- bare monoclinic HfO2(001), surface Hf atom (bonded to 6 O, and to F of the adsorbate; 1.2 Å below the adsorbate-free surface's top heavy atom) beside reacted NF3 (split into N (on O) and 3 × F (on Hf)), coverage 0.95 per nm²: r2SCAN+rVV10 (remark: the surface is metastable, as it has a lower form; other products may be lower) shortest Hf-O bond distance 1.93 Å, largest bond length d(Hf–O) 2.48 Å, bond length between surface Hf and adsorbate F 2.16 Å